DFT results

Within ωB97M-V/SMD//B3LYP-D4 with no outer waters, aqueous-phase [Ga(C2H3N3)(OH)(H2O)4]2+ (octahedral, singlet, ligand bound by 1 ring N, protonated at ring N; ligand, in any protonation state: 1,2,4-triazole) is found to have an intrinsic atomic orbital charge on Ga of 1.33 e, an intrinsic atomic orbital charge on the 1,2,4-triazole ligand of 0.37 e, an intrinsic atomic orbital charge on the hydroxide ligand of -0.55 e, a mean intrinsic atomic orbital charge per water ligand of 0.21 e and an intrinsic atomic orbital charge on the most positive H of 0.448 e.